Computed values

HSE06 predicts that Mn15O28 (P-1) has a computed band gap of 2.01 eV.

GW (G0W0@r2SCAN) gives MnCr2Se4 (C2/m) a computed band gap of 1.40 eV.

r2SCAN+rVV10 gives Y4AsTe3 (I4/mmm) a computed band gap of 0.00 eV.

HSE06 gives SrNiZrS3 (Cmcm) a computed band gap of 0.31 eV.

HSE06 predicts that Na2B2Se7 (C2/c) has a computed band gap of 2.48 eV.

HSE06 gives Cs2K2TiO4 (I-42m) a computed band gap of 4.27 eV.

HSE06 gives SrPb2Br6 (C2/m) a computed band gap of 3.93 eV.

HSE06 predicts that In2CrZr2S6 (C2/m) has a computed band gap of 0.83 eV.

HSE06 predicts that LaPdAuSn (P-3m1) has a computed band gap of 0.00 eV.

HSE06 predicts that CsBa(CO3)F (P-6m2) has a computed band gap of 5.90 eV.

HSE06 gives CeNiPuO6 (P-31c) a computed band gap of 2.35 eV.

HSE06 gives Rb3PaPu3S8 (R-3m) a computed band gap of 1.62 eV.